Computed values

We ran HSE06 on Li on the Si site (Li(Si)) in Nb₃Si₂ in P4/mbm, #127 (dopant: Li, 12.5%) and found that its density of electronic states g(E) within roughly 0.4 eV on either side of the Fermi level is 0.356 states/eV per atom.